Computed values

K2CrO3 (C2/c) by r2SCAN+U shifted to the HSE06 gap → energy at which direct absorption first reaches 1 per micrometre 3.56 eV, calculated absorption onset relative to the band gap 0.06 eV, energy at which direct absorption first reaches 10 per micrometre 4.62 eV, absorption coefficient at 589 nm from direct transitions 0.00 per μm, ideal PCE at 0.5 μm absorber thickness (direct transitions only) 0.7 %
LiTlY$_{2}$Cl$_{8}$ (P2/m) by r2SCAN+rVV10 shifted to the HSE06 gap → energy at which direct absorption first reaches 1 per micrometre 4.38 eV, calculated absorption onset relative to the band gap 0.38 eV, energy at which direct absorption first reaches 10 per micrometre 5.16 eV, absorption coefficient at 589 nm from direct transitions 0.00 per μm, ideal PCE at 0.5 μm absorber thickness (direct transitions only) 0.0 %
Ni(C2H8N2)(C2O4) (C2/m) by r2SCAN+rVV10 shifted to the HSE06 gap → energy at which direct absorption first reaches 1 per micrometre 4.17 eV, calculated absorption onset relative to the band gap 0.37 eV, energy at which direct absorption first reaches 10 per micrometre 4.85 eV, absorption coefficient at 589 nm from direct transitions 0.00 per μm, ideal PCE at 0.5 μm absorber thickness (direct transitions only) 0.0 %
Mg$_{2}$OS (Pmmn) by r2SCAN shifted to the HSE06 gap → energy at which direct absorption first reaches 1 per micrometre 4.73 eV, calculated absorption onset relative to the band gap 0.38 eV, energy at which direct absorption first reaches 10 per micrometre 5.84 eV, absorption coefficient at 589 nm from direct transitions 0.00 per μm, ideal PCE at 0.5 μm absorber thickness (direct transitions only) 0.0 %